Simulation summary

Formula & Symmetry & System & Functional & Result \\
\hline
YOsIr & Amm2 & (001) face & r2SCAN meta-GGA & surface energy σ 2.37 J m⁻² \\
CsZn4Ga5Te3Se9 & P1 & - & r2SCAN+rVV10 & incompressibility 39 GPa \\